DFT results

When the reaction O-AlEt2* + H2O → O-AlEt(OH)* + C2H6 (co-reactant's ligand exchange; following O-H* + AlEt3 → O-AlEt2* + C2H6; the grafted Al is bonded to one O and one OH of the surface) on hydroxylated h-La2O3(0001) with 10.0 OH/nm² (1.20 nm² surface cell) is calculated with RPBE//r2SCAN+rVV10 (remark: r2SCAN+rVV10 missed its lab check on barriers; a higher saddle may lie on the way; the barrier may be largely the molecule's release from another site; the saddle covers only a later part of the step), the activation barrier (from the adsorbed state) is 1.39 eV and the transition-state energy (relative to the separated reactants) is 1.17 eV.
When the reaction O-H* + Ti(NEt2)4 → O-Ti(NEt2)3* + HNEt2 (first ligand exchange) on hydroxylated anatase TiO2(001), with 4.7 terminal OH per nm² (1.28 nm² cell) is calculated with HSE06-D3(BJ)//r2SCAN+rVV10 (remark: r2SCAN+rVV10 missed its lab check on barriers; a barrierless path may exist; a higher saddle may lie on the way; a lower path may exist; crowded by its periodic images; no saddle was found), the activation barrier (from the start of the path) is 0.49 eV and the overall barrier (largest rise from any state to a later one, desorption included) is 0.49 eV.
We ran HSE06-D3(BJ)//r2SCAN+rVV10 with a ωB97M-V cluster correction on the reaction O-GaEt(OH)* + H2O → O-Ga(OH)2* + C2H6 (co-reactant's ligand exchange; following O-H* + GaEt3 → O-GaEt2* + C2H6 and then O-GaEt2* + H2O → O-GaEt(OH)* + C2H6; the grafted Ga is bonded to one O and one OH of the surface) on (101)-oriented alpha-cristobalite SiO2 with a silanol number of 4.9 OH/nm2 (all single silanols) (1.63 nm² supercell) (remark: r2SCAN+rVV10 missed its lab check on barriers; a higher saddle may lie on the way) and found that its activation barrier (from the adsorbed state) is 2.10 eV, its transition-state energy (relative to the separated reactants) is 1.12 eV and its reverse barrier (from an intermediate) is 2.01 eV.
We ran RPBE//r2SCAN+rVV10 on the ligand transfer F* + SiBr4 → Br* + SiFBr3, which hands Br to a top Hf atom (originally bonded to 6 F) on glassy HfF4 (1.39 nm² surface cell) (remark: r2SCAN+rVV10 missed its lab check on barriers; one site of one small amorphous model) and found that its activation barrier (from the adsorbed state) is 0.50 eV, its transition-state energy (relative to the separated reactants) is 1.22 eV, its reverse barrier (from the adsorbed products) is 0.54 eV and its overall barrier (largest rise from any state to a later one, desorption included) is 1.22 eV.
When the reaction SiCl3* → SiCl2* + Cl* (further dissociation; following Si2Cl6 → SiCl3* + SiCl3*; the grafted Si is bonded to one O of the surface; SiCl3 = trichlorosilyl) on pristine wurtzite ZnO(10-10) (1.34 nm² surface cell) is calculated with ωB97M-V//r2SCAN+rVV10 (remark: not checked against measurements), the activation barrier is 0.45 eV and the reverse barrier is 1.16 eV.
We ran HSE06-D3(BJ)//r2SCAN+rVV10 with a ωB97M-V cluster correction on the etch step (*Ge)(*GeH)2Ge(OH) + HF(g) → (*Ge)(*GeH)GeF(OH) + *GeH2 (HF breaking the Ge-Ge chain bond) on hydrogen-terminated germanium (110) with one Ge-H bond per top-layer atom (1.36 nm² surface cell) (remark: r2SCAN+rVV10 missed its lab check on barriers) and found that its activation barrier (from the adsorbed state) is 2.39 eV, its transition-state energy (relative to the separated reactants) is 1.88 eV and its reverse barrier is 1.43 eV.
When the etch step (*N)2Si(OH)2 + H3PO4(g) → (*N)Si(OH)2(OPO(OH)2)···*NH (H3PO4 adding across the Si-N back bond; once the site has reacted with 1 H2O; the site also has a dative bond to *NH2) on β-Si3N4(0001) with 6.0 NH2 and 6.0 NH per nm² (1.50 nm² cell) is calculated with rev-vdW-DF2//r2SCAN+rVV10 (remark: r2SCAN+rVV10 missed its lab check on barriers; a higher saddle may lie on the way), the activation barrier (from the adsorbed state) is 0.86 eV, the transition-state energy (relative to the separated reactants) is -0.55 eV, the reverse barrier (from an intermediate) is 0.36 eV and the overall barrier (largest rise from any state to a later one) is 0.86 eV.
We ran HSE06-D3(BJ)//r2SCAN+rVV10 on the ligand transfer F* + HCl → Cl* + HF, which hands Cl to a top Y atom (originally bonded to 8 F) on YF3 (010) surface (1.66 nm² surface cell) (remark: r2SCAN+rVV10 missed its lab check on barriers; a lower path may exist) and found that its activation barrier (from the adsorbed state) is 0.49 eV, its transition-state energy (relative to the separated reactants) is 0.02 eV and its reverse barrier (from the adsorbed products) is 0.37 eV.
When the etch step H2O2(g) → H2O (near the surface, with no covalent bond to it) + O (on a further Ge and its neighbour Ge), with the surface's Ge-Ge and Ge-Ge parted (the first reaction of H2O2 near the Ge-Ge back bond of (*Ge)(*Si)(*SiH)GeH) on Si0.5Ge0.5(100)(2×1) with two H per dimer (one on each atom) (near the site: one Ge that starts bonded to Si at 2.38, Ge at 2.44, Ge at 2.44 and Ge at 2.46 Å, 1.22 nm² cell) is calculated with rev-vdW-DF2//r2SCAN+rVV10 (remark: r2SCAN+rVV10 missed its lab check on barriers; another bond may react more easily; one random arrangement of the alloy), the activation barrier (from the adsorbed state) is 0.53 eV, the transition-state energy (relative to the separated reactants) is 0.26 eV, the reverse barrier is 1.90 eV and the overall barrier (largest rise from any state to a later one) is 0.53 eV.
We ran RPBE//r2SCAN+rVV10 on the reaction Cl* + H* → HCl(g) (recombinative desorption) at facing atoms of two dimer rows (Ge-Cl and Sn-H) on Ge(001)-(2×1) with no spectator adsorbates around the reaction site (2.56 nm² surface cell) (remark: r2SCAN+rVV10 missed its lab check on barriers) and found that its activation barrier is 0.91 eV, its reverse barrier (from the adsorbed products) is 0.28 eV and its overall barrier (largest rise from any state to a later one, desorption included) is 0.91 eV.
We ran HSE06-D3(BJ)//r2SCAN+rVV10 on the ligand transfer F* + AlCl(CH3)2 → Cl* + AlF(CH3)2, which hands Cl to a top Ga atom (originally bonded to 5 F; already with 1 Cl in place of as many F) on GaF3(01-12) at its fivefold site (2.01 nm² surface cell) (remark: r2SCAN+rVV10 missed its lab check on barriers; a higher saddle may lie on the way; no saddle was found; other bonds change too; the ligand ends on another atom) and found that its activation barrier (from the start of the path) is 1.67 eV.
We ran RPBE//r2SCAN+rVV10 on the reaction O-H* + Ta(NMe2)5 → O-Ta(NMe2)4* + HNMe2 (first ligand exchange) on Si(100)-(2×1):OH,H (1 OH + 1 H per dimer, all OH on one side of the row) (1.18 nm² supercell) (remark: r2SCAN+rVV10 missed its lab check on barriers) and found that its activation barrier (from the adsorbed state) is 0.13 eV, its transition-state energy (relative to the separated reactants) is 1.49 eV, its reverse barrier (from the adsorbed products) is 1.27 eV and its overall barrier (largest rise from any state to a later one, desorption included) is 1.49 eV.